Simulation summary

1. Mn$_{4}$Al$_{5}$Cr$_{3}$O$_{16}$ (space group P2, #3), substrate: InP(001): r2SCAN+U lattice mismatch strain with the InP(001) substrate at the best simple match 1.1 %, area of the smallest interface cell matching the InP(001) substrate to within 2% 35 Å²